DFT results

Formula; Method; Remark; Density of states at the Fermi energy [states/eV per atom]
hexagonal close-packed ruthenium metal; LDA; doubtful; 0.769